DFT results

BeZn3S4 (space group I-42m, #121) / DFT (r2SCAN) / density: 3.81 g/cm³ / energy above competing phases: 12 meV/atom / cohesive energy: 3.53 eV/atom
Hf4GeC2 (space group Cmcm, #63) / DFT (r2SCAN) / energy of formation: -0.90 eV/atom
Ba6Al2O10 (space group I4/m, #87) / DD-RSH-CAM with spin-orbit coupling / calculated band gap: 5.36 eV
D0a Ni3Ta / DFT (r2SCAN) / mean energy of a set of vacancies: 1.78 eV
W2Zn2Na2O9 (space group P-3c1, #165) / hybrid DFT (HSE06) / volume: 12.0 Å³/atom
Pb3B2O6 (space group C2/m, #12), scheme: MBD-FI, parts: layers / HSE06+TS (on r2SCAN+rVV10's structures) / exfoliation energy in HSE06+TS: 25.8 meV/Å²
ZnCd4S5 (space group R3m, #160) / a search for surface states (r2SCAN) / calculated reach of empty surface states into the gap: 0.00 eV / calculated reach of filled surface states into the gap: 0.00 eV / calculated part of the gap that surface states fill: 0.00 eV
ZrGe2O6 (space group P4_2/mnm, #136) / DFT (r2SCAN) / volume: 10.5 Å³/atom
GaScSr2O5 (space group Ima2, #46), N(O) center / r2SCAN+rVV10, against HSE06's band edges / defect's deepest level, from the nearer band edge: 1.55 eV / defect's donor level, below the conduction-band bottom: 3.84 eV / defect's acceptor level, above the valence-band top: 1.55 eV / defect's classical barrier to capture: 0.95 eV / peak energy of the acceptor's emission: 1.96 eV
MgAu2Zn (space group Fm-3m), no spin / DFT (r2SCAN) / density: 12.22 g/cm³ / cohesive energy: 2.93 eV/atom / states at Fermi level: 0.238 per eV per atom
WZr8Hf7O32 (space group I-42m, #121) / DFT (r2SCAN) / density: 8.33 g/cm³ / energy above competing phases: 63 meV/atom / cohesive energy: 7.54 eV/atom
MnZr7O16 (space group P1) / hybrid DFT (HSE06) / calculated band gap: 3.26 eV
PrCo2As2 (space group I4/mmm), (001) surface, slab: large / DFT (r2SCAN) / adsorption energy of H by r2SCAN: -0.47 eV
FeCo6 (space group C2/m), double counting: fixed, kelvin: 600 / r2SCAN+DMFT at 600 K with a fixed double counting / magnetic ions' share of the states at the poorer edge of the gap by DMFT, taken as 0 if there is no gap or a wide band sets it: 0.00 %
Ag16Hg8Ge7RuO32 (space group P1) / DFT (r2SCAN) / volume: 15.0 Å³/atom
Ta6S (space group P-1, #2) / r2SCAN+rVV10 / net moment: 0.00 μB/atom
Si4AsTe5 (space group Immm, #71) / r2SCAN+rVV10 / density: 5.72 g/cm³ / energy above competing phases: 331 meV/atom / cohesive energy: 3.25 eV/atom / states at Fermi level: 0.30 per eV per atom
SnZn3Cs2P4 (space group Ibam, #72) / DFT (r2SCAN) / density: 4.57 g/cm³ / energy above competing phases: 18 meV/atom / cohesive energy: 2.69 eV/atom
BiNiLa2 (space group Pnma, #62) / DFT (r2SCAN) / shear modulus: 28 GPa / Young's modulus: 70 GPa
zinc-blende MgTe / r2SCAN+rVV10 / density: 3.77 g/cm³ / cohesive energy: 3.18 eV/atom; vs experimental value: MgTe (phase not stated): cohesive energy 2.86 eV per atom (heats of formation); MgTe (wurtzite, P63mc): density 3.85 g/cm³
OsTi7Al16O40 (space group Fmm2, #42) / DFT (r2SCAN) / calculated band gap: 0.71 eV
Bi3AsSe3 (space group R3m, #160) / DFT (r2SCAN) / shear modulus: 18 GPa / Young's modulus: 45 GPa
V4SrK2O12 (space group P4/nbm, #125), Va(V) (q = 0) center, V-rich / r2SCAN+U / defect formation energy: 10.39 eV
SnHgRb2Te4 (space group I-42m, #121), (110) facet / r2SCAN+rVV10 (remark: about 2.0 eV more on a face of like energy) / semilocal electron affinity: 2.62 eV / semilocal ionisation energy: 3.42 eV